1. vapor-phase oxidative addition (OA) step Ir(CH$_2$CHCH$_2$)(CO)$_3$ + CH$_4$ → IrH(CH$_2$CHCH$_2$)(CH$_3$)(CO)$_3$: ωB97X-D3(BJ) Hirshfeld charge on the Ir in the first reactant 0.07 e, C-H distance (reacting bond in the second reactant) 1.10 Å, C-H Mayer bond order (reacting bond in the second reactant) 1.00, Hirshfeld charge on the C in the second reactant -0.17 e